amorphous InGaZnO4 of low density (4.75 g/cm³), O atom (bonded to 2 In and 1 Ga; 2.58 Å from the defect) at interstitial H (charge -1; as a hydroxyl; nearest metals Ga at 2.3 Å, In at 2.6 Å, Zn at 3.0 Å, Ga at 3.1 Å and In at 3.1 Å)
functional: r²SCAN
remark: not checked against measurements; a learned potential made the glass; metals trap two of the electrons, and in HSE06 such forms are almost never as stable as charge +1; without the cell's charged background, about 0.2 eV higher per unit of positive charge; with the core hole its sign may differ
initial-state O 1s binding-energy shift (relative to its element's mean in the defect-free film): -0.42 eV
initial-state O 1s binding-energy shift (relative to the same atom without the defect): -0.48 eV